Calculated properties

We ran PBEsol on KNaZn2As2 (P-3m1) and found that its average volume per atom is 23.4 Å3/atom.
We ran r2SCAN on Ta3VNb2Ru2 (Fmmm) and found that its average volume per atom is 16.1 Å3/atom.
We ran rSCAN on CaAuSi (P-6m2) and found that its average volume per atom is 21.4 Å3/atom.
When ordered Si<sub>0.3</sub>Ge<sub>0.7</sub> (#160) is calculated with Tersoff (force field), the average volume per atom is 21.8 Å3/atom.
We ran r²SCAN+D3(BJ)+SOC on CuAuAg<sub>4</sub> (#12) and found that its average volume per atom is 16.0 Å3/atom.
We ran PET-OMAD-S (machine-learned potential) on K2HfCl4Br2 (I4/m) and found that its average volume per atom is 29.2 Å3/atom.
When ordered Mg0.5Hg0.5S0.25Se0.25Te0.5 (Cmm2, No. 35) is calculated with r2SCAN, the average volume per atom is 30.1 Å3/atom.
We ran PBEsol on Ba<sub>4</sub>PbTe<sub>5</sub> (#139) and found that its average volume per atom is 40.2 Å3/atom.
When V<sub>6</sub>Mo<sub>3</sub>Al<sub>2</sub>Zn (#71) is calculated with BEEF-vdW, the average volume per atom is 14.3 Å3/atom.
When NiB<sub>4</sub> (#166) (biaxial ε<sub>∥</sub> = +1%, (0001) plane) is calculated with PBEsol, the average volume per atom is 7.3 Å3/atom.
When Ti<sub>3</sub>C<sub>2</sub>N (#139) is calculated with PBEsol, the average volume per atom is 9.7 Å3/atom.
We ran PBEsol on YScO3 (Imma) and found that its average volume per atom is 12.3 Å3/atom.
We ran PBEsol on Mg<sub>2</sub>Pb<sub>3</sub>S<sub>5</sub> (#166) (-1% uniaxial strain parallel to [1-100]) and found that its average volume per atom is 22.3 Å3/atom.
We ran PBEsol on LuAlSi (#109) and found that its average volume per atom is 18.8 Å3/atom.
We ran PBEsol on GaAlP2 (Pmm2) and found that its average volume per atom is 20.3 Å3/atom.
When GaAuBi<sub>2</sub> (#160) is calculated with r2SCAN, the average volume per atom is 32.1 Å3/atom.
We ran PBEsol on MgZnCd3Te5 (P1) and found that its average volume per atom is 32.6 Å3/atom.
We ran HSE06 on Ba<sub>2</sub>MgSeO<sub>6</sub> (#225) and found that its average volume per atom is 12.5 Å3/atom.
When MoMnFeAl (P4mm) (+3.6% biaxial strain in the (100) plane) is calculated with HSE06, the average volume per atom is 13.0 Å3/atom.
When Cu<sub>3</sub>ScAl<sub>2</sub>O<sub>6</sub> (#12) is calculated with PBEsol, the average volume per atom is 10.8 Å3/atom.
We ran PET-MAD-S 1.6+D3(BJ) (machine-learned potential) on NaLi2BiBr6 (R-3) and found that its average volume per atom is 28.1 Å3/atom.
When VWSe2Te2 (P-6m2) is calculated with r²SCAN+rVV10, the average volume per atom is 23.1 Å3/atom.
When C14 Be2V (P63/mmc) is calculated with HSE06, the average volume per atom is 9.5 Å3/atom.
When Zn2GaAl2 (I4/mmm) is calculated with HISS, the average volume per atom is 17.9 Å3/atom.
We ran MS0 on SiC<sub>2</sub>P<sub>4</sub> (#224) and found that its average volume per atom is 48.7 Å3/atom.
We ran r2SCAN on AlInGaBSb<sub>4</sub> (#6) and found that its average volume per atom is 27.5 Å3/atom.
We ran MACE-MPA-0+D3(BJ) (machine-learned potential) on LuYTa<sub>2</sub>O<sub>8</sub> (#3) and found that its average volume per atom is 12.1 Å3/atom.
We ran HSE06 on Ni<sub>10</sub>SnSb (#12) and found that its average volume per atom is 11.8 Å3/atom.
When AgBS2 (C2/c) is calculated with r²SCAN+rVV10 (remark: doubtful: it relaxed to a cell whose proportions differ from the given one's by over 8%), the average volume per atom is 18.4 Å3/atom.
When Cd<sub>2</sub>AgAu<sub>5</sub> (#139) is calculated with HSE06, the average volume per atom is 18.1 Å3/atom.
When Rb<sub>3</sub>Sc<sub>3</sub>TeSe<sub>5</sub> (#8) is calculated with PET-MAD-S 1.6 (machine-learned potential), the average volume per atom is 28.7 Å3/atom.
When TiCrN2 (C2/m) is calculated with PBEsol, the average volume per atom is 8.8 Å3/atom.